Simulation summary

Formula & Symmetry & System & Method & Remark & Result \\
\hline
GaIn2Rh2La3 & Amm2 & - & SevenNet-0 (machine-learned potential) & - & enthalpy of formation -0.70 eV per atom \\
GaAlP2 & P2/m & (001) surface, 19.4 Å film & HISS & - & valence band maximum below the vacuum level 5.35 eV \\
CoCaSb2(100) surface & P4/nmm & 8.5 Å thick & vdW-DF & - & magnetic moment 0.14 Bohr magnetons per atom \\
Mn2MgF6(0001) surface & R-3 & 10.1 Å thick & HSE12 & - & calculated VBM–CBM gap 5.91 eV \\
Hg3Cd2Te5(100) surface & Imm2 & 6.9 Å thick & DFT-HSE06 & - & calculated VBM–CBM gap 1.70 eV \\
MgLa3Y2 & P4/mmm & (101) surface, 10.6 Å film & MACE-MPA-0 (machine-learned potential) & - & E_surf 0.77 J/m^2 \\
Sn4La3Ca3 & Amm2 & - & DFT-r2SCAN & - & length of lattice vector a 4.760 Å; unit-cell edge length b 11.69 Å; unit-cell parameter c 11.68 Å \\
Hf2NiAsP & P63/mmc & Ag substituting for Ni, 1 in 6 & DFT-HSE06 & - & electronic DOS in a window of about ±0.4 eV centered on the Fermi energy 0.226 states/eV per atom \\
PtHf2Se4Te2 & - & 2D form & DFT-HSE06 & doubtful & electron affinity 4.39 eV \\
ScY3C2Se2(11-20) surface & P3m1 & 7.3 Å thick & HISS & - & valence band maximum below the vacuum level 4.17 eV \\
SnGe6Si9 & Pm & Pb-on-Si substitution (PbSi) (site 1 of 9), 1 of 18 replaced & HSEsol & - & calculated widest DOS gap near the Fermi level EF 0.394 eV; calculated energy separation between the highest filled and lowest empty states 0.394 eV \\
NiAs-type scandium monotelluride & - & Mg-on-Sc substitution (MgSc), Mg doping level: 5.56% & DFT-PBEsol & - & electronic DOS in a window of about ±0.4 eV centered on the Fermi energy 0.745 states/eV per atom \\